DFT results

With PBE+D3(BJ), we obtain for GaS (No. 187) ((0001) biaxial strain, ε = +3%) a strain along the (0001) plane normal of -1.939 %.
With PBEsol, we obtain for LaYAl2O6 (R32) (+1.2% biaxial strain in the (0001) plane) a strain along the (0001) plane normal of -0.586 %.
With PBEsol, we obtain for MoP (No. 187) ((0001) biaxial strain, ε = -2.4%) a strain along the (0001) plane normal of 1.641 %.
With PBE+D3(BJ), we obtain for ordered InSe0.5S0.5 (No. 187) ((0001) biaxial strain, ε = +0.8%) a strain along the (0001) plane normal of -0.559 %.
With PBE+D3(BJ), we obtain for Hf2ZrSe6 (No. 164) ((0001) biaxial strain, ε = -0.8%) a strain along the (0001) plane normal of 0.303 %.
Calculations on Cu6Ir3Pt (P-6m2) (+2.4% biaxial strain in the (0001) plane) with PBEsol yield a strain along the (0001) plane normal of -1.908 %.
With PBEsol, we obtain for W2Rh2C (No. 166) ((0001) biaxial strain, ε = -2.25%) a strain along the (0001) plane normal of 1.720 %.
Calculations on AuNiSn2 (No. 187) ((0001) biaxial strain, ε = -2.4%) with PBE yield a strain along the (0001) plane normal of 2.573 %.
With PBEsol, we obtain for Ca2Cd2AlAs (No. 174) ((0001) biaxial strain, ε = +1%) a strain along the (0001) plane normal of -1.005 %.
Calculations on BaMnO3 (No. 186) ((0001) biaxial strain, ε = +0.75%) with PBEsol yield a strain along the (0001) plane normal of 0.009 %.
Calculations on Mg10ZnPb (No. 189) ((0001) biaxial strain, ε = +1.5%) with PBEsol yield a strain along the (0001) plane normal of -1.126 %.
With LDA, we obtain for Sn2CGe (R3m) (+1.5% biaxial strain in the (0001) plane) a strain along the (0001) plane normal of -0.827 %.
Calculations on Ru5Pt (No. 187) ((0001) biaxial strain, ε = +0.75%) with PBE yield a strain along the (0001) plane normal of -0.478 %.
With PBEsol, we obtain for α-LiAlO2 (No. 166) ((0001) biaxial strain, ε = +2.4%) a strain along the (0001) plane normal of -0.603 %.
Calculations on HfSiC2 (No. 186) ((0001) biaxial strain, ε = +1.6%) with PBE yield a strain along the (0001) plane normal of -0.836 %.
Calculations on BiGaO3 (No. 161) ((0001) biaxial strain, ε = -1.5%) with PBEsol yield a strain along the (0001) plane normal of 0.990 %.